{"formula": "tetragonal Cs₂N₃Br", "sg": "P4/mbm, no. 127", "xc": "mBEEF", "remark": "doubtful", "electron band mass [mₑ]": 0.80}
{"formula": "tetragonal WRuCu₂", "sg": "I4̄m2, no. 119", "xc": "HSE06 hybrid DFT", "computed band gap [eV]": 0.00}